LAK on r2SCAN geometries run on amorphous oxide with a metal composition of In:Ga:Zn = 1:1:2, O atom (bonded to 1 In, 1 Ga and 1 Zn; 3.56 Å from the defect) at an O vacancy holding one H (charge -1; as H on metal; the missing O was bonded to 2 Ga and 1 Zn; nearest metals In at 1.8 Å, Zn at 2.1 Å, Ga at 2.7 Å, In at 3.0 Å and Ga at 3.1 Å) (remark: such values missed their lab check; a learned potential made the glass; it may ionize in a larger cell; metals trap two of the electrons, and in HSE06 such forms are almost never as stable as charge +1) finished: ¹⁷O quadrupolar coupling constant C_Q = 4.54 MHz
HSE06 on r2SCAN geometries run on amorphous oxide with a metal composition of In:Ga:Zn = 10:1:1, O atom (bonded to 3 In and 1 Ga; 3.52 Å from the defect) at interstitial H (charge -1; as a hydroxyl; nearest metals Zn at 2.3 Å, Ga at 2.4 Å, In at 2.6 Å, In at 2.6 Å and In at 2.9 Å) (remark: such values missed their lab check; a learned potential made the glass; it may ionize in a larger cell; metals trap two of the electrons, and in HSE06 such forms are almost never as stable as charge +1; includes a lasting rearrangement of the glass) finished: ¹⁷O quadrupolar coupling constant C_Q = -3.00 MHz
LAK on r2SCAN geometries run on non-crystalline InGaZnO4, O atom (bonded to 1 In, 1 Ga and 2 Zn; 3.94 Å from the defect) at an O vacancy (charge 0; the missing O was bonded to 1 In, 1 Ga and 2 Zn; nearest metals Ga at 1.7 Å, Zn at 1.8 Å, Zn at 2.3 Å, In at 2.4 Å and Zn at 3.2 Å) (remark: such values missed their lab check; a learned potential made the glass; the sign means little, as η is near 1) finished: ¹⁷O quadrupolar coupling constant C_Q = -3.34 MHz
LAK on r2SCAN geometries run on amorphous oxide with a metal composition of In:Ga:Zn = 1:3:2, O atom (bonded to 1 Ga and 2 Zn; 3.04 Å from the defect) at interstitial H (charge +1; as a hydroxyl; nearest metals Zn at 2.2 Å, Zn at 2.4 Å, Ga at 2.4 Å, Zn at 2.5 Å and Zn at 2.5 Å) (remark: such values missed their lab check; a learned potential made the glass) finished: ¹⁷O quadrupolar coupling constant C_Q = 5.18 MHz
DFT-r2SCAN run on amorphous oxide of In and Zn in the atomic ratio 1:1, O atom (bonded to 2 In and 2 Zn at 1.96 to 2.26 Å), non-defective cell, melt-quench realization 1 (remark: such values missed their lab check; a learned potential made the glass; the sign means little, as η is near 1) finished: ¹⁷O quadrupolar coupling constant C_Q = -0.95 MHz, electric-field-gradient (EFG) asymmetry η = 0.91
r2SCAN with semicore states run on amorphous Ga-Zn oxide (Ga:Zn = 5:1), O atom (bonded to 2 Ga and 1 Zn at 1.83 to 1.96 Å), defect-free, quenched sample 1 (remark: such values missed their lab check; a learned potential made the glass) finished: ¹⁷O quadrupolar coupling constant C_Q = 4.86 MHz
LAK on r2SCAN geometries run on amorphous oxide of In and Zn in the atomic ratio 1:2, O atom (bonded to 4 Zn; 3.53 Å from the defect) at an O vacancy holding two H (charge +2; as one H on metal and a hydroxyl; the missing O was bonded to 2 In and 2 Zn; nearest metals Zn at 1.9 Å, In at 2.0 Å, In at 2.3 Å, Zn at 3.0 Å and Zn at 3.5 Å) (remark: such values missed their lab check; a learned potential made the glass) finished: ¹⁷O quadrupolar coupling constant C_Q = 0.79 MHz
LAK on r2SCAN geometries run on amorphous oxide with a metal composition of In:Ga:Zn = 2:3:1, O atom (bonded to 1 In and 2 Ga; 2.76 Å from the defect) at an O vacancy holding one H (charge +1; as H on metal; the missing O was bonded to 1 In and 2 Ga; nearest metals Ga at 1.7 Å, In at 2.0 Å, Ga at 2.8 Å, Ga at 2.9 Å and Ga at 3.3 Å) (remark: such values missed their lab check; a learned potential made the glass) finished: ¹⁷O quadrupolar coupling constant C_Q = 4.42 MHz